Calculations on Tc₂MoTi (Fm3̄m, No. 225) with r²SCAN, for the best-conducting or the mean polarisation (remark: above a zero of ε1 at 0.84 eV that is too damped to count) yield a lowest plasmon energy for the electric field along the most conductive direction or averaged over directions of 10.91 eV. With r²SCAN, for the best-conducting or the mean polarisation, we obtain for TiZrC (Imma, No. 74) (remark: above a zero of ε1 at 0.30 eV that is too damped to count) a lowest plasmon energy for the electric field along the most conductive direction or averaged over directions of 16.59 eV. Calculations on HoCoSi2 (Cmcm) with r²SCAN, for the best-conducting or the mean polarisation (remark: above a zero of ε1 at 2.11 eV that is too damped to count) yield a lowest plasmon energy for the electric field along the most conductive direction or averaged over directions of 17.58 eV. Calculations on WTa₈ (I4/mmm, No. 139) with r²SCAN+rVV10, for the best-conducting or the mean polarisation (remark: above a zero of ε1 at 2.08 eV that is too damped to count) yield a lowest plasmon energy for the electric field along the most conductive direction or averaged over directions of 22.75 eV. With r²SCAN, for the best-conducting or the mean polarisation, we obtain for SnY₃N (Pm3̄m, No. 221) a lowest plasmon energy for the electric field along the most conductive direction or averaged over directions of 0.79 eV. Calculations on Sn₂MgSb₂ (Cmc2₁, No. 36) with r²SCAN+rVV10, for the best-conducting or the mean polarisation (remark: above a zero of ε1 at 0.29 eV that is too damped to count) yield a lowest plasmon energy for the electric field along the most conductive direction or averaged over directions of 13.93 eV. Calculations on SnRh₂La₂ (C2/c, No. 15) with r²SCAN, for the best-conducting or the mean polarisation (remark: above a zero of ε1 at 1.93 eV that is too damped to count) yield a lowest plasmon energy for the electric field along the most conductive direction or averaged over directions of 11.81 eV. Calculations on La₂Te (R3̄m, No. 166) with r²SCAN, for the best-conducting or the mean polarisation (remark: above a zero of ε1 at 0.17 eV that is too damped to count) yield a lowest plasmon energy for the electric field along the most conductive direction or averaged over directions of 6.09 eV.